MnAuSe2 (Ibam, #72)
functional: r2SCAN+rVV10
average Mn Bader charge: 1.07 e
average Au Bader charge: -0.09 e
average Se Bader charge: -0.49 e

C5H10F2N2 (C2/c, #15)
functional: r2SCAN+rVV10
average C Bader charge: 0.64 e
average H Bader charge: 0.04 e
average N Bader charge: -1.13 e
average F Bader charge: -0.68 e

YNiAl2 (Cmmm, #65)
functional: DFT (r2SCAN)
average Y Bader charge: 1.65 e
average Ni Bader charge: -2.63 e
average Al Bader charge: 0.49 e

K2Pb(SeO4)2 (R-3m)
functional: DFT (r2SCAN)
average K Bader charge: 0.89 e
average Pb Bader charge: 1.54 e
average Se Bader charge: 2.95 e
average O Bader charge: -1.15 e